Calculated properties

crystal  space group  functional  remark  mixing enthalpy with respect to P3m1 MgZn2Se2Te and P3m1 MgCd2Se2Te [meV per atom]
MgZnCdSe2Te  Cm  SCAN+rVV10  doubtful: it includes the strain energy of another functional's geometry  0.242
Mg2ZnCd3Se4Te2  Cm  r²SCAN+rVV10  -  6.876